{"formula": "tetragonal Pd6BiTe", "sg": "P4/mmm", "xc": "r²SCAN", "remark": "metallic, and in good metals electrons carry most of the heat", "bulk over shear modulus": 6.67, "longitudinal sound speed [km/s]": 3.77, "transverse sound speed [km/s]": 1.33, "mean sound speed [km/s]": 1.51, "Debye temperature [K]": 175, "minimum lattice thermal conductivity [W/(m K)]": 0.54}